DFT results

| compound | method | remark | result |
|---|---|---|---|
| PbTiO3(100) [P4mm] covered by NbAu2(11-20) [P6/mmm] | r2SCAN+rVV10 | this method failed a lab check: work of separation | ideal work of separation (W_sep) 1.75 J/m^2 |
| BeS(100) [F-43m] covered by HfN(100) [Fm-3m] | r2SCAN+rVV10 | this method failed a lab check: work of separation | ideal work of separation (W_sep) 1.49 J/m^2 |
| Mg(0001)–Ti-terminated Ti3SiC2(0001) interface | r2SCAN+rVV10 | - | separation work 2.61 J/m^2; W_adh (upper limit 2 × metal surface energy) 1.33 J/m^2; wetting angle θ 0 °; interlayer distance at the interface 2.65 Å |
| Mo2N(001) [I41/amd] covered by Zr(10-11) [P63/mmc] | r2SCAN+rVV10 | - | ideal work of separation (W_sep) 4.34 J/m^2; shortest interatomic distance across the interface 2.23 Å; contact potential difference Φ(Zr) − Φ(Mo2N) 0.24 eV |